Relaxed structures from a DFT study of an Al vacancy near the interface of SiO2 on the polar faces of Al0.25Ga0.75N

They can include metastable forms and reference structures, such as a clean host or a free molecule. Learned potentials proposed many of the starting structures, and made any amorphous part.

A periodic cell (Al19Ga59H6N75O73Si33, charge +2, net moment 1 μB), relaxed in r2SCAN:
265
Lattice="11.4786 0 0 -0.4415 11.4701 0 0.8757 -0.6175 24.9292" pbc="T T T"
N 2.295 8.826 0.442
N 8.498 7.16 0.483
N 4.629 11.055 0.571
N 9.406 4.146 0.684
N 6.246 4.877 0.728
N 3.285 5.702 0.704
N 0.158 6.434 0.701
N 5.421 7.92 0.676
N 1.03 3.384 0.847
N 7.792 10.317 0.843
N 1.881 0.406 0.87
N 10.378 1.123 0.93
N 7.232 1.899 0.858
N 4.133 2.689 0.941
N 10.754 9.55 0.851
Ga 8.031 5.392 1.229
Ga 1.919 7.02 1.242
Ga 10.293 7.7 1.215
Ga 4.09 9.295 1.17
Ga 6.797 0.08 1.312
Ga 3.747 0.842 1.277
Ga 11.155 4.69 1.328
Al 5.015 6.147 1.331
Ga 7.228 8.506 1.266
Al 1.052 10.058 1.266
Ga 9.021 2.383 1.393
Ga 2.783 3.962 1.409
Al 9.492 10.849 1.425
Al 0.595 1.647 1.452
Ga 5.91 3.159 1.477
N 8.042 5.449 3.237
N 5 6.188 3.229
N 10.279 7.721 3.219
N 7.17 8.485 3.236
N 4.104 9.233 3.2
N 1.1 9.984 3.205
N 6.782 0.1 3.284
N 3.728 0.858 3.278
N 0.63 1.641 3.326
N 8.985 2.408 3.35
N 11.177 4.69 3.289
N 1.974 7.014 3.252
N 9.452 10.796 3.314
N 5.91 3.201 3.398
N 2.806 3.985 3.352
Al 5.417 7.955 3.742
Al 2.383 8.76 3.844
Ga 1.955 0.331 3.863
Ga 10.33 1.127 3.922
Ga 7.218 1.887 3.944
Ga 4.126 2.656 3.933
Ga 1.036 3.432 3.94
Ga 9.399 4.213 3.912
Al 6.323 4.969 3.885
Al 3.26 5.736 3.873
Ga 0.169 6.481 3.857
Ga 8.521 7.219 3.858
Ga 10.785 9.501 3.853
Ga 7.663 10.288 3.865
Ga 4.583 11.035 3.864
N 5.395 7.96 5.628
N 1.95 0.344 5.83
N 6.344 4.976 5.79
N 3.219 5.749 5.782
N 2.429 8.752 5.825
N 10.782 9.518 5.828
N 10.322 1.114 5.875
N 7.208 1.875 5.889
N 4.126 2.655 5.893
N 0.997 3.444 5.885
N 9.451 4.237 5.879
N 0.188 6.47 5.859
N 8.514 7.269 5.87
N 7.612 10.332 5.865
N 4.621 11.021 5.878
Al 4.204 9.23 6.24
Ga 7.106 8.508 6.274
Ga 8.994 2.417 6.445
Al 11.196 4.707 6.443
Al 1.943 6.985 6.387
Ga 1.068 10.044 6.438
Ga 9.429 10.784 6.435
Al 6.779 0.151 6.472
Ga 3.709 0.848 6.47
Ga 0.623 1.625 6.473
Ga 5.909 3.209 6.485
Ga 2.784 3.963 6.455
Ga 8.077 5.471 6.498
Ga 4.999 6.221 6.454
Ga 10.309 7.753 6.452
N 6.306 9.087 8.111
N 5.093 9.381 8.082
N 11.208 4.684 8.342
N 1.962 6.972 8.305
N 6.798 0.294 8.39
N 3.7 0.875 8.442
N 0.662 1.564 8.43
N 9.015 2.414 8.377
N 2.805 3.925 8.402
N 5.024 6.073 8.386
N 10.301 7.785 8.435
N 1.065 10.112 8.434
N 9.396 10.755 8.392
N 5.884 3.276 8.454
N 8.049 5.471 8.482
Al 4.137 2.706 8.949
Ga 10.321 1.112 8.993
Ga 9.465 4.152 9.032
Ga 0.171 6.436 8.971
Al 1.986 0.388 9.089
Ga 7.245 2.028 9.065
Ga 1.048 3.385 9.051
Ga 3.305 5.692 9.08
Ga 2.069 8.673 9.066
Ga 10.727 9.574 9.14
Ga 7.604 10.458 9.061
Ga 4.663 11.187 9.109
Al 6.321 4.996 9.177
Ga 8.778 7.016 9.274
N 4.104 2.747 10.785
N 10.302 1.12 10.896
N 9.447 4.134 10.941
N 0.184 6.523 10.893
N 2.386 8.696 10.903
N 7.68 10.286 10.94
N 2.017 0.412 11.03
N 7.272 1.952 11.018
N 0.993 3.322 10.993
N 4.547 11.041 11.05
N 6.321 4.965 11.137
N 3.222 5.728 11.059
N 8.546 7.268 11.107
N 10.841 9.606 11.126
Al 1.907 6.942 11.333
Ga 6.805 0.15 11.578
Ga 3.825 1.045 11.58
Al 0.559 1.556 11.583
Al 9.044 2.393 11.588
Ga 5.822 3.112 11.618
Ga 11.213 4.684 11.559
Ga 9.425 10.849 11.625
Ga 2.758 3.894 11.679
Ga 8.148 5.39 11.728
N 5.323 8.103 11.693
Ga 1.195 10.106 11.69
Ga 10.368 7.777 11.822
Ga 7.184 8.558 11.782
Al 3.959 9.369 11.783
Ga 4.978 6.222 11.934
O 5.053 1.951 13.036
O 2.608 9.792 13.143
O 11.742 0.958 13.197
H 2.776 3.754 13.194
O 6.968 -0.091 13.326
O 9.363 2.175 13.268
O 11.426 5.188 13.28
H 10.595 7.874 13.329
O 8.741 5.262 13.404
O 7.703 8.936 13.497
O 4.931 5.839 13.725
O 9.113 11.08 13.741
Si 10.333 1.116 13.994
Si 7.543 10.414 14.101
Si 10.126 5.25 14.233
O 3.267 7.671 14.513
Si 5.197 2.273 14.661
O 6.408 3.379 14.746
Si 2.995 9.252 14.705
O 4.4 10.008 14.879
Si 4.081 6.325 15.009
O 3.736 2.764 15.137
O 10.196 4.003 15.24
O 10.114 6.566 15.201
O 2.9 5.253 15.334
O 10.632 1.458 15.532
O 5.574 0.993 15.551
O 6.909 10.469 15.595
O 1.158 3.198 15.739
Si 2.678 3.741 15.88
O 7.748 5.606 15.861
O 1.909 9.497 15.858
Si 5.347 10.896 15.863
Si 7.114 4.092 16.046
Si 11.07 2.95 16.07
Si 8.939 6.675 16.3
O 4.975 6.628 16.363
O 8.634 8.272 16.525
O 10.932 9.633 16.642
O 8.124 3.038 16.74
O 5.885 4.304 17.083
Si 0.965 9.364 17.196
O 4.814 10.551 17.335
O 3 3.73 17.437
Si 9.484 9.391 17.358
O 10.596 3.065 17.619
O 8.643 10.756 17.62
Si 5.554 5.781 17.668
O 9.442 6.166 17.751
O 1.067 7.901 17.922
Si 9.03 2.974 18.099
O 1.426 10.51 18.262
O 6.895 6.288 18.474
O 4.376 5.621 18.749
Si 3.124 4.587 18.784
Si 8.46 0.027 18.948
O 8.825 1.589 18.877
Si 8.396 5.783 18.933
O 9.886 8.908 18.855
Si 4.903 10.994 18.896
O 1.812 5.512 18.981
O 6.886 -0.127 19.112
O 4.487 0.887 19.127
O 8.531 4.169 19.086
Si 1.369 7.036 19.288
Si 1.672 -0.384 19.784
O 4.425 9.711 19.783
O 3.386 3.426 19.861
O 2.093 1.165 19.975
O 2.587 7.788 20.038
Si 3.575 1.842 20.094
Si 9.941 9.839 20.195
O 11.175 10.872 20.205
O 8.872 6.507 20.292
O 11.555 6.868 20.27
O 8.639 10.775 20.263
Si 3.252 9.092 20.72
O 2.13 10.251 20.837
Si 10.169 7.12 21.05
O 10.029 8.712 21.332
O 4.322 1.871 21.524
O 5.808 -0.264 22.053
O 3.642 8.66 22.249
Si 5.256 1.138 22.587
O 10.106 6.442 22.557
O 6.156 8.622 23.144
O 5.35 4.16 23.228
O 1.542 7.305 23.244
O 11.489 4.252 23.282
O 2.748 4.691 23.326
O 6.452 1.913 23.373
O 10.191 1.893 23.392
O 8.789 4.096 23.379
O 7.401 6.234 23.389
O 1.563 0.88 23.503
O 4.684 6.591 23.529
Si 2.687 8.372 23.541
Ga 6.035 10.362 23.487
O 8.218 -0.574 23.569
O 8.734 8.31 23.584
O 10.359 10.33 23.627
O 4.155 0.603 23.741
Ga 7.026 3.696 23.698
Ga 1.186 5.56 23.657
Si 8.96 6.72 23.664
O 1.983 9.848 23.692
Si 10.213 3.443 23.787
Si 4.201 5.058 23.823
Si 6.153 7.22 23.816
Ga 11.295 0.579 23.864
Si 2.723 -0.069 24.03
Si 8.881 9.842 23.991
H 1.93 2.751 24.749
H 8.077 1.261 24.76
H 11.575 9.029 24.758
H 5.105 2.119 24.855

A periodic cell (Al19Ga59H6N75O73Si33, charge +2, net moment 1 μB), relaxed in r2SCAN:
265
Lattice="11.4786 0 0 -0.4415 11.4701 0 0.8757 -0.6175 24.9292" pbc="T T T"
N 2.312 8.824 0.414
N 8.525 7.182 0.497
N 4.633 11.061 0.564
N 9.434 4.158 0.678
N 3.331 5.7 0.72
N 0.189 6.425 0.683
N 5.432 7.937 0.668
N 1.875 0.395 0.849
N 7.242 1.922 0.822
N 1.053 3.377 0.84
N 6.294 4.958 0.775
N 10.759 9.552 0.838
N 7.794 10.326 0.831
N 10.379 1.122 0.913
N 4.153 2.689 0.88
Ga 1.938 7.02 1.25
Ga 10.333 7.703 1.229
Ga 4.098 9.305 1.203
Ga 6.806 0.102 1.321
Ga 3.743 0.847 1.278
Ga 11.187 4.688 1.346
Ga 8.101 5.419 1.297
Ga 7.239 8.523 1.306
Al 1.056 10.049 1.273
Ga 9.033 2.391 1.401
Ga 5.925 3.185 1.438
Ga 2.803 3.951 1.42
Al 5.032 6.2 1.404
Al 9.497 10.849 1.431
Al 0.598 1.644 1.452
N 3.735 0.868 3.249
N 1.991 7.012 3.231
N 10.305 7.721 3.203
N 4.122 9.233 3.204
N 1.115 9.985 3.186
N 6.793 0.106 3.267
N 0.641 1.643 3.313
N 8.995 2.41 3.341
N 2.829 3.992 3.343
N 11.195 4.689 3.286
N 8.07 5.45 3.251
N 5.025 6.228 3.286
N 7.179 8.489 3.252
N 9.465 10.797 3.301
N 5.926 3.214 3.359
Al 5.441 8 3.849
Ga 1.966 0.33 3.87
Ga 10.342 1.125 3.93
Ga 4.147 2.659 3.931
Ga 1.052 3.429 3.946
Ga 9.423 4.206 3.937
Al 6.348 4.972 3.901
Al 3.269 5.746 3.891
Ga 0.187 6.481 3.876
Ga 8.55 7.226 3.882
Al 2.389 8.761 3.856
Ga 10.8 9.504 3.863
Ga 7.679 10.296 3.891
Ga 4.591 11.046 3.878
Ga 7.225 1.887 3.95
N 1.96 0.343 5.819
N 6.358 4.969 5.79
N 3.236 5.76 5.786
N 8.555 7.243 5.827
N 5.43 8.036 5.779
N 2.408 8.742 5.776
N 10.791 9.518 5.814
N 7.64 10.333 5.845
N 4.621 11.035 5.84
N 10.339 1.118 5.865
N 7.21 1.849 5.891
N 4.139 2.662 5.874
N 1.015 3.447 5.877
N 9.465 4.219 5.881
N 0.208 6.457 5.851
Ga 5.023 6.236 6.426
Al 1.946 6.993 6.416
Ga 7.208 8.52 6.411
Al 4.138 9.286 6.357
Ga 9.449 10.789 6.447
Al 6.78 0.099 6.472
Ga 3.719 0.854 6.474
Ga 0.637 1.626 6.475
Ga 9.001 2.401 6.459
Ga 5.921 3.192 6.487
Ga 2.798 3.965 6.453
Al 11.208 4.702 6.459
Ga 8.101 5.468 6.517
Ga 10.328 7.747 6.464
Ga 1.074 10.037 6.458
N 3.997 9.456 8.242
N 11.21 4.678 8.346
N 1.958 6.975 8.326
N 7.433 8.556 8.328
N 6.778 0.114 8.383
N 3.69 0.909 8.435
N 0.672 1.582 8.421
N 9 2.389 8.382
N 5.894 3.223 8.448
N 2.82 3.923 8.393
N 5.027 5.964 8.365
N 10.312 7.773 8.42
N 1.079 10.101 8.434
N 9.464 10.783 8.39
N 8.063 5.446 8.48
Ga 10.337 1.115 8.989
Ga 7.24 1.911 9.041
Al 4.136 2.695 8.953
Ga 1.045 3.393 9.05
Ga 9.451 4.166 9.03
Ga 0.153 6.465 8.966
Ga 2.371 8.753 8.975
Ga 7.686 10.333 9.036
Al 1.979 0.379 9.064
Ga 3.253 5.689 9.065
Ga 8.568 7.208 9.144
Ga 10.789 9.546 9.095
Ga 4.59 11.098 9.079
Al 6.388 4.917 9.181
N 4.104 2.744 10.789
N 10.313 1.123 10.893
N 9.451 4.114 10.941
N 0.189 6.503 10.89
N 2.406 8.703 10.903
N 7.697 10.283 10.947
N 2.01 0.404 11.015
N 7.269 1.917 10.994
N 1.007 3.32 10.995
N 3.234 5.742 11.041
N 6.33 4.943 11.131
N 8.547 7.248 11.074
N 10.838 9.587 11.095
N 4.544 11.028 11.051
Al 1.905 6.97 11.26
Ga 11.215 4.682 11.55
Ga 6.806 0.116 11.559
Ga 3.816 1.028 11.55
Al 0.564 1.551 11.583
Al 9.04 2.38 11.576
Ga 5.833 3.078 11.607
Ga 1.177 10.074 11.609
Ga 9.447 10.844 11.582
Ga 2.759 3.896 11.671
Ga 8.182 5.407 11.696
Ga 10.361 7.747 11.774
N 5.338 8.104 11.793
Ga 7.285 8.552 11.785
Al 3.903 9.414 11.829
Ga 4.971 6.15 11.93
O 5.053 1.956 13.04
O 11.728 0.97 13.2
H 2.81 3.82 13.191
O 2.607 9.801 13.162
O 6.945 -0.1 13.321
O 9.327 2.152 13.264
O 11.391 5.154 13.285
H 10.557 7.861 13.288
O 8.697 5.252 13.404
O 7.647 8.918 13.534
O 4.961 5.887 13.735
O 9.101 11.065 13.754
Si 10.312 1.106 13.985
Si 7.531 10.42 14.096
Si 10.087 5.238 14.222
O 3.269 7.678 14.549
Si 5.181 2.267 14.659
Si 2.979 9.257 14.709
O 6.385 3.377 14.772
O 4.389 10.003 14.893
Si 4.09 6.336 15.02
O 3.716 2.752 15.139
O 10.151 3.998 15.247
O 10.083 6.553 15.202
O 2.915 5.252 15.322
O 10.616 1.456 15.526
O 5.551 0.992 15.565
O 6.906 10.484 15.597
O 1.137 3.216 15.72
O 1.868 9.496 15.844
Si 2.661 3.743 15.859
O 7.728 5.581 15.896
Si 5.345 10.896 15.854
Si 11.051 2.951 16.052
Si 7.099 4.066 16.072
Si 8.918 6.657 16.305
O 4.983 6.613 16.381
O 8.582 8.249 16.532
O 10.874 9.613 16.635
O 8.108 3.007 16.762
O 5.88 4.281 17.125
Si 0.913 9.341 17.162
O 4.822 10.529 17.332
O 2.97 3.745 17.425
Si 9.428 9.372 17.354
O 10.597 3.064 17.612
O 8.588 10.737 17.633
Si 5.556 5.767 17.685
O 9.434 6.169 17.765
O 1.028 7.88 17.892
Si 9.039 2.96 18.102
O 1.373 10.471 18.244
O 6.888 6.271 18.512
Si 3.103 4.603 18.766
O 4.365 5.62 18.761
Si 5.316 -0.442 18.866
O 8.861 1.577 18.895
Si 8.397 5.765 18.945
O 9.829 8.886 18.854
Si 8.424 0.035 18.95
O 4.413 0.904 19.05
O 1.801 5.532 18.99
O 6.839 -0.031 19.116
O 8.539 4.154 19.094
Si 1.35 7.056 19.27
Si 1.597 -0.392 19.739
O 1.971 1.177 19.831
O 3.341 3.43 19.845
O 4.408 9.778 19.811
Si 3.449 1.831 19.981
O 2.559 7.842 20.01
Si 9.876 9.823 20.186
O 11.114 10.851 20.194
O 8.876 6.464 20.324
O 11.551 6.896 20.27
O 8.568 10.75 20.267
Si 3.215 9.139 20.707
O 2.098 10.311 20.817
Si 10.166 7.122 21.051
O 9.977 8.707 21.334
O 4.085 1.736 21.466
O 5.896 -0.245 22.035
O 3.619 8.709 22.242
Si 5.072 1.047 22.473
O 10.153 6.476 22.58
O 6.287 1.94 23.14
O 6.115 8.611 23.117
O 1.606 7.237 23.197
O 5.425 4.01 23.322
O 8.897 4.166 23.333
O 11.563 4.21 23.261
O 2.817 4.602 23.345
O 10.176 1.901 23.396
O 7.431 6.202 23.413
O 1.538 0.864 23.48
O 4.783 6.47 23.461
Si 2.669 8.37 23.531
Ga 6.014 10.346 23.529
O 8.194 -0.577 23.559
O 8.67 8.305 23.58
O 10.332 10.324 23.593
O 4.117 0.474 23.683
Ga 1.254 5.512 23.66
Si 9.024 6.745 23.695
O 1.892 9.806 23.68
Si 10.275 3.445 23.795
Ga 7.165 4.196 23.767
Si 6.162 7.232 23.832
Ga 11.27 0.572 23.86
Si 4.251 4.985 23.865
Si 2.657 -0.119 24.024
Si 8.863 9.844 23.988
H 8.138 1.28 24.726
H 1.949 2.751 24.743
H 11.58 9.032 24.747
H 5.099 2.131 24.795

A periodic cell (Al19Ga59H6N75O73Si33, charge +2, net moment 1 μB), relaxed in r2SCAN:
265
Lattice="11.4786 0 0 -0.4415 11.4701 0 0.8757 -0.6175 24.9292" pbc="T T T"
N 2.293 8.819 0.439
N 8.488 7.16 0.481
N 4.62 11.041 0.575
N 9.4 4.131 0.669
N 6.234 4.876 0.735
N 3.284 5.699 0.699
N 0.149 6.426 0.684
N 5.415 7.916 0.67
N 1.019 3.375 0.831
N 10.746 9.544 0.836
N 7.778 10.303 0.846
N 1.869 0.399 0.857
N 10.365 1.117 0.924
N 7.223 1.887 0.854
N 4.122 2.679 0.931
Ga 8.032 5.386 1.209
Ga 1.909 7.013 1.231
Ga 10.289 7.695 1.206
Ga 4.088 9.28 1.187
Ga 6.788 0.07 1.32
Ga 3.734 0.83 1.268
Ga 11.145 4.684 1.313
Al 5.008 6.158 1.34
Ga 7.211 8.494 1.286
Al 1.043 10.051 1.254
Al 0.585 1.638 1.44
Ga 9.008 2.375 1.391
Ga 2.771 3.956 1.387
Al 9.482 10.838 1.418
Ga 5.9 3.146 1.464
N 8.051 5.442 3.201
N 1.964 7.003 3.23
N 10.281 7.715 3.201
N 4.107 9.214 3.221
N 1.095 9.976 3.186
N 6.775 0.089 3.292
N 3.716 0.844 3.261
N 0.618 1.629 3.313
N 2.79 3.981 3.328
N 11.164 4.683 3.272
N 4.997 6.206 3.252
N 7.154 8.471 3.259
N 9.444 10.784 3.303
N 8.965 2.395 3.355
N 5.898 3.189 3.388
Al 6.337 4.967 3.829
Ga 0.165 6.472 3.849
Al 5.417 7.966 3.831
Al 2.37 8.748 3.841
Ga 10.783 9.493 3.842
Ga 1.945 0.316 3.851
Ga 10.319 1.112 3.91
Ga 4.101 2.645 3.895
Ga 1.017 3.423 3.915
Ga 9.391 4.205 3.899
Al 3.244 5.73 3.854
Ga 8.527 7.206 3.851
Ga 7.66 10.272 3.877
Ga 4.569 11.022 3.868
Ga 7.197 1.873 3.951
N 6.385 4.976 5.708
N 1.941 0.335 5.819
N 3.213 5.73 5.765
N 0.198 6.447 5.85
N 8.549 7.237 5.822
N 5.405 7.979 5.805
N 2.396 8.73 5.779
N 10.779 9.513 5.811
N 10.305 1.106 5.863
N 7.165 1.866 5.94
N 4.091 2.656 5.851
N 0.966 3.429 5.855
N 9.442 4.215 5.869
N 7.615 10.319 5.855
N 4.604 11.018 5.854
Al 4.13 9.26 6.348
Ga 3.704 0.849 6.445
Ga 0.61 1.612 6.446
Ga 8.981 2.406 6.423
Ga 5.861 3.252 6.382
Ga 2.737 3.945 6.425
Al 11.182 4.697 6.434
Ga 5.012 6.138 6.378
Al 1.945 6.977 6.391
Ga 10.324 7.741 6.441
Ga 7.186 8.495 6.393
Ga 1.065 10.026 6.44
Ga 9.43 10.772 6.428
Al 6.758 0.093 6.454
Ga 8.091 5.467 6.489
N 4.011 9.457 8.243
N 5.5 3.793 8.284
N 11.177 4.683 8.334
N 5.037 5.431 8.269
N 2.009 6.954 8.32
N 7.426 8.53 8.324
N 6.773 0.107 8.389
N 3.703 0.94 8.427
N 0.651 1.555 8.409
N 9.017 2.404 8.371
N 2.656 3.886 8.374
N 10.343 7.778 8.413
N 1.094 10.096 8.431
N 9.454 10.767 8.389
N 8.094 5.469 8.484
Al 4.003 2.756 8.927
Ga 0.175 6.457 8.945
Al 1.982 0.378 9.046
Ga 10.362 1.079 8.985
Ga 0.959 3.37 9.044
Ga 9.456 4.188 9.04
Ga 3.24 5.586 9.03
Ga 2.386 8.745 8.966
Ga 7.697 10.277 9.039
Ga 7.466 1.704 9.13
Ga 8.615 7.229 9.142
Ga 10.808 9.547 9.088
Ga 4.567 11.107 9.081
Al 6.5 5.024 9.307
N 4.114 2.756 10.761
N 10.303 1.126 10.892
N 0.203 6.503 10.875
N 2.417 8.706 10.902
N 2.013 0.409 11.004
N 7.273 1.928 10.993
N 0.995 3.316 10.997
N 9.456 4.125 10.953
N 3.257 5.733 11.014
N 7.696 10.289 10.951
N 8.561 7.261 11.08
N 10.846 9.598 11.096
N 4.541 11.036 11.056
N 6.363 4.965 11.195
Al 1.926 6.967 11.227
Ga 3.813 1.042 11.532
Ga 6.791 0.1 11.58
Al 0.566 1.549 11.582
Al 9.067 2.4 11.604
Ga 5.82 3.101 11.61
Ga 11.23 4.694 11.56
Ga 1.189 10.078 11.615
Ga 9.452 10.845 11.604
Ga 2.752 3.899 11.662
Ga 8.223 5.433 11.745
Ga 10.388 7.756 11.772
N 5.342 8.113 11.802
Ga 7.292 8.557 11.799
Al 3.899 9.417 11.847
Ga 4.961 6.166 11.959
O 5.084 1.993 13.026
O 11.733 0.958 13.192
H 2.825 3.807 13.178
O 2.612 9.815 13.169
O 6.98 -0.061 13.332
O 9.341 2.152 13.282
O 11.436 5.176 13.287
H 10.574 7.859 13.288
O 8.753 5.256 13.432
O 7.642 8.936 13.544
O 4.951 5.895 13.751
O 9.117 11.065 13.761
Si 10.332 1.105 14.002
Si 7.541 10.435 14.119
Si 10.146 5.254 14.249
O 3.287 7.707 14.554
Si 5.215 2.308 14.656
Si 2.997 9.286 14.73
O 6.422 3.413 14.755
O 4.408 10.042 14.888
Si 4.085 6.357 15.043
O 3.747 2.794 15.117
O 10.135 6.57 15.217
O 10.211 4.003 15.253
O 2.909 5.272 15.334
O 5.58 1.026 15.548
O 10.648 1.458 15.535
O 6.912 10.508 15.611
O 1.174 3.205 15.749
Si 2.691 3.757 15.882
O 7.764 5.62 15.88
O 1.912 9.531 15.88
Si 5.35 10.932 15.875
Si 11.086 2.949 16.078
Si 7.132 4.107 16.063
Si 8.959 6.686 16.314
O 4.985 6.637 16.392
O 8.645 8.283 16.532
O 8.139 3.045 16.749
O 10.931 9.658 16.653
O 5.903 4.313 17.101
Si 0.962 9.387 17.213
O 4.814 10.585 17.343
O 3.029 3.748 17.435
Si 9.486 9.404 17.371
O 10.611 3.06 17.627
O 8.635 10.762 17.635
Si 5.569 5.786 17.694
O 9.459 6.18 17.767
O 1.063 7.92 17.928
Si 9.045 2.977 18.109
O 1.421 10.531 18.28
O 6.91 6.295 18.493
Si 3.131 4.599 18.79
O 4.391 5.623 18.773
Si 5.341 -0.453 18.908
O 8.835 1.594 18.89
Si 8.414 5.79 18.947
O 9.89 8.919 18.865
Si 8.458 0.035 18.965
O 1.82 5.529 18.964
O 6.882 -0.102 19.129
O 4.477 0.906 19.133
O 8.551 4.176 19.093
Si 1.372 7.049 19.29
Si 1.667 -0.37 19.805
O 4.42 9.728 19.783
O 3.369 3.438 19.869
O 2.087 1.177 19.998
O 2.592 7.8 20.034
Si 3.568 1.855 20.108
Si 9.942 9.845 20.209
O 11.169 10.886 20.223
O 8.884 6.512 20.306
O 11.565 6.869 20.277
O 8.633 10.774 20.277
Si 3.254 9.102 20.724
O 2.128 10.258 20.848
Si 10.182 7.124 21.064
O 10.044 8.716 21.341
O 4.328 1.885 21.529
O 5.809 -0.263 22.053
O 3.647 8.665 22.248
Si 5.254 1.136 22.59
O 10.113 6.444 22.569
O 6.154 8.617 23.134
O 5.35 4.165 23.215
O 1.553 7.292 23.229
O 11.484 4.241 23.267
O 2.748 4.68 23.323
O 6.444 1.912 23.382
O 10.183 1.884 23.371
O 8.781 4.089 23.377
O 7.398 6.23 23.386
O 1.551 0.865 23.488
O 4.677 6.591 23.523
Si 2.692 8.362 23.538
Ga 6.022 10.353 23.49
O 8.205 -0.577 23.576
Ga 1.182 5.55 23.646
O 8.723 8.309 23.572
O 10.343 10.324 23.63
O 4.144 0.594 23.732
Ga 7.019 3.698 23.699
Si 8.954 6.723 23.666
O 1.978 9.835 23.686
Si 10.208 3.432 23.774
Si 4.2 5.056 23.818
Si 6.149 7.217 23.812
Ga 11.283 0.573 23.858
Si 2.712 -0.081 24.02
Si 8.865 9.836 23.995
H 1.915 2.741 24.733
H 11.565 9.024 24.744
H 8.07 1.242 24.757
H 5.1 2.109 24.846
